Calculated properties

compound & symmetry & case & functional & calculated E$_g$ (direct) [eV] \\
\hline
Al$_4$BP$_5$ & R3m, rhombohedral & - & DFT-PBEsol & 1.066 \\
2H-barium nickelate & - & +1.5% biaxial strain in (10-10), no Poisson relaxation & vdW-DF-C09 & 1.090 \\